Relaxed structures from a DFT study of BCl3 adsorbed on Rh(100)

They can include metastable forms and reference structures, such as a clean host or a free molecule. Learned potentials proposed many of the starting structures, and made any amorphous part.

A slab (BCl3Rh80), relaxed in rev-vdW-DF2 with the first 48 atoms held:
84
Lattice="10.7803 0 0 0 10.7803 0 0 0 25" pbc="T T F"
Rh 0 0 6
Rh 2.695 0 6
Rh 5.39 0 6
Rh 8.085 0 6
Rh 0 2.695 6
Rh 2.695 2.695 6
Rh 5.39 2.695 6
Rh 8.085 2.695 6
Rh 0 5.39 6
Rh 2.695 5.39 6
Rh 5.39 5.39 6
Rh 8.085 5.39 6
Rh 0 8.085 6
Rh 2.695 8.085 6
Rh 5.39 8.085 6
Rh 8.085 8.085 6
Rh 1.347 1.347 7.906
Rh 4.043 1.347 7.906
Rh 6.738 1.347 7.906
Rh 9.433 1.347 7.906
Rh 1.347 4.043 7.906
Rh 4.043 4.043 7.906
Rh 6.738 4.043 7.906
Rh 9.433 4.043 7.906
Rh 1.347 6.738 7.906
Rh 4.043 6.738 7.906
Rh 6.738 6.738 7.906
Rh 9.433 6.738 7.906
Rh 1.347 9.433 7.906
Rh 4.043 9.433 7.906
Rh 6.738 9.433 7.906
Rh 9.433 9.433 7.906
Rh 0 0 9.811
Rh 2.695 0 9.811
Rh 5.39 0 9.811
Rh 8.085 0 9.811
Rh 0 2.695 9.811
Rh 2.695 2.695 9.811
Rh 5.39 2.695 9.811
Rh 8.085 2.695 9.811
Rh 0 5.39 9.811
Rh 2.695 5.39 9.811
Rh 5.39 5.39 9.811
Rh 8.085 5.39 9.811
Rh 0 8.085 9.811
Rh 2.695 8.085 9.811
Rh 5.39 8.085 9.811
Rh 8.085 8.085 9.811
Rh 1.339 1.343 11.735
Rh 4.049 1.341 11.73
Rh 6.74 1.348 11.732
Rh 9.438 1.355 11.744
Rh 1.342 4.048 11.735
Rh 6.738 4.04 11.731
Rh 9.44 4.033 11.743
Rh 4.047 4.051 11.735
Rh 1.357 6.731 11.743
Rh 4.035 6.733 11.744
Rh 6.734 6.74 11.726
Rh 9.435 6.736 11.726
Rh 1.35 9.432 11.731
Rh 4.042 9.431 11.732
Rh 6.738 9.433 11.725
Rh 9.431 9.436 11.726
Rh 10.759 5.411 13.547
Rh 2.697 0.002 13.559
Rh 2.673 2.717 13.573
Rh 5.388 2.693 13.559
Rh 8.069 2.694 13.558
Rh 10.765 2.69 13.633
Rh 2.7 5.405 13.633
Rh 5.411 5.395 13.552
Rh 8.081 5.392 13.55
Rh 2.696 8.101 13.558
Rh 5.393 8.09 13.555
Rh 8.087 8.083 13.553
Rh 10.779 8.089 13.55
Rh 5.392 10.778 13.555
Rh 8.081 10.778 13.555
Rh 10.776 10.76 13.552
B 2.366 3.025 15.621
Cl 0.528 2.693 15.989
Cl 2.694 4.863 15.989
Cl 3.468 1.925 16.546

A slab (BCl3Rh80), relaxed in rev-vdW-DF2 with the first 48 atoms held:
84
Lattice="10.7803 0 0 0 10.7803 0 0 0 25" pbc="T T F"
Rh 0 0 6
Rh 2.695 0 6
Rh 5.39 0 6
Rh 8.085 0 6
Rh 0 2.695 6
Rh 2.695 2.695 6
Rh 5.39 2.695 6
Rh 8.085 2.695 6
Rh 0 5.39 6
Rh 2.695 5.39 6
Rh 5.39 5.39 6
Rh 8.085 5.39 6
Rh 0 8.085 6
Rh 2.695 8.085 6
Rh 5.39 8.085 6
Rh 8.085 8.085 6
Rh 1.347 1.347 7.906
Rh 4.043 1.347 7.906
Rh 6.738 1.347 7.906
Rh 9.433 1.347 7.906
Rh 1.347 4.043 7.906
Rh 4.043 4.043 7.906
Rh 6.738 4.043 7.906
Rh 9.433 4.043 7.906
Rh 1.347 6.738 7.906
Rh 4.043 6.738 7.906
Rh 6.738 6.738 7.906
Rh 9.433 6.738 7.906
Rh 1.347 9.433 7.906
Rh 4.043 9.433 7.906
Rh 6.738 9.433 7.906
Rh 9.433 9.433 7.906
Rh 0 0 9.811
Rh 2.695 0 9.811
Rh 5.39 0 9.811
Rh 8.085 0 9.811
Rh 0 2.695 9.811
Rh 2.695 2.695 9.811
Rh 5.39 2.695 9.811
Rh 8.085 2.695 9.811
Rh 0 5.39 9.811
Rh 2.695 5.39 9.811
Rh 5.39 5.39 9.811
Rh 8.085 5.39 9.811
Rh 0 8.085 9.811
Rh 2.695 8.085 9.811
Rh 5.39 8.085 9.811
Rh 8.085 8.085 9.811
Rh 1.349 1.348 11.724
Rh 4.043 1.348 11.725
Rh 6.741 1.348 11.72
Rh 9.43 1.347 11.722
Rh 4.046 4.04 11.722
Rh 6.739 4.039 11.72
Rh 1.351 4.057 11.741
Rh 9.441 4.051 11.732
Rh 6.723 6.738 11.722
Rh 9.434 6.738 11.731
Rh 1.351 9.418 11.741
Rh 4.046 9.435 11.722
Rh 6.739 9.437 11.72
Rh 9.441 9.425 11.732
Rh 1.357 6.738 11.769
Rh 4.024 6.738 11.758
Rh 2.699 0.011 13.537
Rh 5.392 0.002 13.55
Rh 10.779 0.019 13.549
Rh -0.001 2.676 13.549
Rh 2.699 2.684 13.537
Rh 5.392 2.693 13.55
Rh 5.408 5.383 13.545
Rh 8.065 5.388 13.54
Rh 5.409 8.092 13.545
Rh 8.065 8.087 13.54
Rh 8.083 0.002 13.552
Rh 8.083 2.693 13.552
Rh 10.727 5.33 13.604
Rh 10.727 8.146 13.604
Rh 2.696 5.375 13.692
Rh 2.696 8.102 13.691
B 2.173 6.736 15.355
Cl 0.283 6.737 15.673
Cl 2.921 5.186 16.13
Cl 2.923 8.285 16.129

A slab (BCl3Rh80), relaxed in rev-vdW-DF2 with the first 48 atoms held:
84
Lattice="10.7803 0 0 0 10.7803 0 0 0 25" pbc="T T F"
Rh 0 0 6
Rh 2.695 0 6
Rh 5.39 0 6
Rh 8.085 0 6
Rh 0 2.695 6
Rh 2.695 2.695 6
Rh 5.39 2.695 6
Rh 8.085 2.695 6
Rh 0 5.39 6
Rh 2.695 5.39 6
Rh 5.39 5.39 6
Rh 8.085 5.39 6
Rh 0 8.085 6
Rh 2.695 8.085 6
Rh 5.39 8.085 6
Rh 8.085 8.085 6
Rh 1.347 1.347 7.906
Rh 4.043 1.347 7.906
Rh 6.738 1.347 7.906
Rh 9.433 1.347 7.906
Rh 1.347 4.043 7.906
Rh 4.043 4.043 7.906
Rh 6.738 4.043 7.906
Rh 9.433 4.043 7.906
Rh 1.347 6.738 7.906
Rh 4.043 6.738 7.906
Rh 6.738 6.738 7.906
Rh 9.433 6.738 7.906
Rh 1.347 9.433 7.906
Rh 4.043 9.433 7.906
Rh 6.738 9.433 7.906
Rh 9.433 9.433 7.906
Rh 0 0 9.811
Rh 2.695 0 9.811
Rh 5.39 0 9.811
Rh 8.085 0 9.811
Rh 0 2.695 9.811
Rh 2.695 2.695 9.811
Rh 5.39 2.695 9.811
Rh 8.085 2.695 9.811
Rh 0 5.39 9.811
Rh 2.695 5.39 9.811
Rh 5.39 5.39 9.811
Rh 8.085 5.39 9.811
Rh 0 8.085 9.811
Rh 2.695 8.085 9.811
Rh 5.39 8.085 9.811
Rh 8.085 8.085 9.811
Rh 6.746 1.34 11.732
Rh 9.436 1.333 11.74
Rh 1.352 1.35 11.721
Rh 4.044 1.351 11.72
Rh 1.348 4.043 11.725
Rh 4.046 4.043 11.72
Rh 6.735 4.043 11.722
Rh 9.434 4.043 11.724
Rh 1.351 6.735 11.721
Rh 4.044 6.734 11.72
Rh 6.746 6.746 11.732
Rh 9.436 6.752 11.741
Rh 4.027 9.433 11.722
Rh 6.739 9.433 11.731
Rh 1.329 9.433 11.758
Rh 9.442 9.433 11.769
Rh 2.713 0.007 13.545
Rh 5.37 0.002 13.541
Rh 0.004 2.706 13.537
Rh 2.697 2.697 13.549
Rh 8.084 2.714 13.549
Rh 0.004 5.379 13.537
Rh 2.697 5.388 13.55
Rh 8.084 5.372 13.549
Rh 2.714 8.078 13.545
Rh 5.37 8.084 13.54
Rh 8.032 0.06 13.604
Rh 5.388 2.697 13.552
Rh 5.388 5.388 13.552
Rh 8.032 8.025 13.604
Rh 0.001 0.015 13.692
Rh 0.001 8.067 13.69
B 10.259 9.44 15.356
Cl 8.369 9.433 15.674
Cl 0.222 0.214 16.129
Cl 0.233 7.895 16.13

A slab (BCl3Rh80), relaxed in rev-vdW-DF2 with the first 48 atoms held:
84
Lattice="10.7803 0 0 0 10.7803 0 0 0 25" pbc="T T F"
Rh 0 0 6
Rh 2.695 0 6
Rh 5.39 0 6
Rh 8.085 0 6
Rh 0 2.695 6
Rh 2.695 2.695 6
Rh 5.39 2.695 6
Rh 8.085 2.695 6
Rh 0 5.39 6
Rh 2.695 5.39 6
Rh 5.39 5.39 6
Rh 8.085 5.39 6
Rh 0 8.085 6
Rh 2.695 8.085 6
Rh 5.39 8.085 6
Rh 8.085 8.085 6
Rh 1.347 1.347 7.906
Rh 4.043 1.347 7.906
Rh 6.738 1.347 7.906
Rh 9.433 1.347 7.906
Rh 1.347 4.043 7.906
Rh 4.043 4.043 7.906
Rh 6.738 4.043 7.906
Rh 9.433 4.043 7.906
Rh 1.347 6.738 7.906
Rh 4.043 6.738 7.906
Rh 6.738 6.738 7.906
Rh 9.433 6.738 7.906
Rh 1.347 9.433 7.906
Rh 4.043 9.433 7.906
Rh 6.738 9.433 7.906
Rh 9.433 9.433 7.906
Rh 0 0 9.811
Rh 2.695 0 9.811
Rh 5.39 0 9.811
Rh 8.085 0 9.811
Rh 0 2.695 9.811
Rh 2.695 2.695 9.811
Rh 5.39 2.695 9.811
Rh 8.085 2.695 9.811
Rh 0 5.39 9.811
Rh 2.695 5.39 9.811
Rh 5.39 5.39 9.811
Rh 8.085 5.39 9.811
Rh 0 8.085 9.811
Rh 2.695 8.085 9.811
Rh 5.39 8.085 9.811
Rh 8.085 8.085 9.811
Rh 4.044 1.35 11.724
Rh 6.736 1.346 11.725
Rh 9.435 1.347 11.729
Rh 1.346 1.355 11.731
Rh 1.349 4.038 11.727
Rh 4.042 4.042 11.727
Rh 6.742 4.05 11.735
Rh 9.426 4.046 11.733
Rh 1.346 6.74 11.739
Rh 4.037 6.737 11.725
Rh 6.736 6.738 11.737
Rh 9.432 6.746 11.75
Rh 1.348 9.437 11.729
Rh 4.045 9.437 11.722
Rh 6.752 9.422 11.739
Rh 9.441 9.42 11.747
Rh 0.004 0.023 13.55
Rh 5.367 5.387 13.548
Rh 2.723 8.092 13.545
Rh 5.376 8.088 13.546
Rh 2.698 0.009 13.551
Rh 5.39 0.001 13.554
Rh 8.085 0.016 13.554
Rh 0.002 2.703 13.561
Rh 2.695 2.7 13.554
Rh 5.387 2.693 13.553
Rh 8.083 2.672 13.55
Rh 8.061 5.32 13.601
Rh 2.686 5.385 13.554
Rh 10.757 5.44 13.621
Rh 0.024 8.128 13.615
Rh 8.054 8.131 13.617
B 10.302 6.15 15.533
Cl 8.351 6.616 15.643
Cl 0.382 7.765 16.006
Cl 10.649 4.791 16.668

A slab (BCl3Rh80), relaxed in rev-vdW-DF2 with the first 48 atoms held:
84
Lattice="10.7803 0 0 0 10.7803 0 0 0 25" pbc="T T F"
Rh 0 0 6
Rh 2.695 0 6
Rh 5.39 0 6
Rh 8.085 0 6
Rh 0 2.695 6
Rh 2.695 2.695 6
Rh 5.39 2.695 6
Rh 8.085 2.695 6
Rh 0 5.39 6
Rh 2.695 5.39 6
Rh 5.39 5.39 6
Rh 8.085 5.39 6
Rh 0 8.085 6
Rh 2.695 8.085 6
Rh 5.39 8.085 6
Rh 8.085 8.085 6
Rh 1.347 1.347 7.906
Rh 4.043 1.347 7.906
Rh 6.738 1.347 7.906
Rh 9.433 1.347 7.906
Rh 1.347 4.043 7.906
Rh 4.043 4.043 7.906
Rh 6.738 4.043 7.906
Rh 9.433 4.043 7.906
Rh 1.347 6.738 7.906
Rh 4.043 6.738 7.906
Rh 6.738 6.738 7.906
Rh 9.433 6.738 7.906
Rh 1.347 9.433 7.906
Rh 4.043 9.433 7.906
Rh 6.738 9.433 7.906
Rh 9.433 9.433 7.906
Rh 0 0 9.811
Rh 2.695 0 9.811
Rh 5.39 0 9.811
Rh 8.085 0 9.811
Rh 0 2.695 9.811
Rh 2.695 2.695 9.811
Rh 5.39 2.695 9.811
Rh 8.085 2.695 9.811
Rh 0 5.39 9.811
Rh 2.695 5.39 9.811
Rh 5.39 5.39 9.811
Rh 8.085 5.39 9.811
Rh 0 8.085 9.811
Rh 2.695 8.085 9.811
Rh 5.39 8.085 9.811
Rh 8.085 8.085 9.811
Rh 1.343 1.348 11.725
Rh 4.046 1.345 11.725
Rh 6.745 1.352 11.75
Rh 1.347 4.046 11.735
Rh 4.039 4.041 11.723
Rh 6.729 4.028 11.729
Rh 9.448 4.033 11.727
Rh 1.347 6.734 11.735
Rh 4.039 6.74 11.723
Rh 9.448 6.748 11.727
Rh 6.729 6.752 11.729
Rh 1.343 9.433 11.725
Rh 4.046 9.436 11.725
Rh 6.745 9.429 11.75
Rh 9.415 1.357 11.755
Rh 9.415 9.423 11.755
Rh 2.697 2.693 13.55
Rh 2.714 5.39 13.549
Rh 5.389 5.39 13.541
Rh 8.133 5.389 13.511
Rh 2.697 8.088 13.55
Rh 0.001 0 13.554
Rh 2.692 0 13.553
Rh 5.384 0 13.558
Rh 8.081 0 13.574
Rh 0.019 2.674 13.551
Rh 5.368 2.696 13.554
Rh 8.081 2.699 13.645
Rh 0.032 5.391 13.619
Rh 0.019 8.106 13.551
Rh 5.369 8.084 13.554
Rh 8.081 8.082 13.644
B 8.639 5.385 15.515
Cl 10.452 5.385 16.012
Cl 7.848 3.778 16.056
Cl 7.844 6.987 16.059
